DFT results

DFT (PBE) run on tetragonal GaKSe2 (I4/mcm, #140), non-spin-polarized finished: calculated density = 4.02 g cm⁻³, cohesive energy (E_coh) = 3.12 eV atom⁻¹
r2SCAN meta-GGA run on rhombohedral Sn2CuAs2 (R-3m, #166) finished: calculated density = 6.61 g cm⁻³, decomposition energy ΔE_d (compound minus competing phases) = 127 meV/atom, cohesive energy (E_coh) = 3.17 eV atom⁻¹, D(E_F) = 0.37 per eV per atom
r2SCAN+rVV10 run on CsMgBi (P4/nmm) finished: calculated density = 5.40 g cm⁻³, cohesive energy (E_coh) = 2.36 eV atom⁻¹
r2SCAN+D4 run on triclinic S3O3F10 (P1, #1) finished: calculated density = 2.58 g cm⁻³, decomposition energy ΔE_d (compound minus competing phases) = 71 meV/atom